Simulation summary

With rev-vdW-DF2//r²SCAN+rVV10, we obtain for the reaction O-CrO2Cl* + H2O → O-CrO2(OH)* + HCl (co-reactant's ligand exchange; following O-H* + CrO2Cl2 → O-CrO2Cl* + HCl; the grafted Cr is bonded to one O of the surface) on silanol-terminated SiO₂(101) in the α-cristobalite structure, αOH = 4.9 OH/nm² (single silanols only) (1.63 nm² cell) (remark: not checked against measurements) an adsorption energy before reaction (negative if bound) of -0.63 eV, a reaction energy (from the separated reactants to the separated products) of 0.23 eV, a reaction energy (from the separated reactants to the separated products, at the best site found) of 0.10 eV, a reaction energy (from the separated reactants to the adsorbed products, before desorption) of -0.11 eV and a desorption energy of the gaseous product of 0.34 eV.